First-principles data

Task: estimate the r²SCAN+SOC result for orthorhombic MoTiHfC2N (space group Imm2, No. 44) (remark: doubtful: it includes the strain energy of another functional's geometry).
Answer: mixing energy relative to Hf2MoC2N and Ti2MoC2N in the Imm2 structure 2.398 meV/atom